{"formula": "CaHgGeSe3", "sg": "P-6, No. 174", "xc": "MACE-MPA-0 (machine-learned potential)", "volume per atom [A^3/atom]": 32.9}
{"formula": "Cs2FCl", "sg": "R-3m, No. 166", "xc": "DFT-PBE", "volume per atom [A^3/atom]": 35.7}
{"formula": "HgGaTe2", "sg": "R-3m, No. 166", "xc": "DFT-PBEsol", "volume per atom [A^3/atom]": 25.7}
{"formula": "Ni2GeSi", "sg": "Pmn21, No. 31", "xc": "DFT (LDA)", "volume per atom [A^3/atom]": 12.2}